## Si5GeN8 (Pm, monoclinic), neutral Ge-on-Si antisite defect (GeSi) (site 2 of 5), 42-atom simulation cell
PBE0@PBE results
theoretical width of the largest electronic gap close to E_F: 6.220 eV
theoretical gap between the highest occupied and lowest unoccupied levels: 6.220 eV